Calculated properties

ωB97X-D3(BJ) predicts that the transition state of the gas-phase ligand exchange WH3Br2 + SiH4 → WH4Br + SiH3Br (doublet path) has a length of the forming Si–Br bond of 2.61 Å and a MBO(Si···Br) for the bond being formed of 0.48.